ordered AlTe0.25Se0.25S0.5 (space group P3m1, trigonal) (ε_biax = +1% in the (0001) plane) was studied in PBE+D3(BJ), where its strain energy equals 1.631 meV atom⁻¹ and its average in-plane normal stress (+ tensile, − compressive) equals 1.098 GPa.
Within SevenNet-0+D3(BJ) (machine-learned potential), HfWO5 (space group Pmn21, orthorhombic) (under uniaxial strain of -0.5% in the [100] direction) is found to have a strain energy of 0.267 meV atom⁻¹ and a uniaxial tensile stress (negative in compression) of -1.187 GPa.
beta-Si3N4 (space group P63/m) (+3.6% uniaxial strain along [11-20]) was studied in GGA-PBEsol, where its strain energy equals 13.15 meV atom⁻¹ and its uniaxial tensile stress (negative in compression) equals 11.43 GPa.
ZrTi2N3 (space group P2/m, monoclinic) (under uniaxial strain of +1.2% in the [010] direction) was studied in PET-OMAD-S (machine-learned potential), where its strain energy equals 1.496 meV atom⁻¹ and its uniaxial tensile stress (negative in compression) equals 3.875 GPa.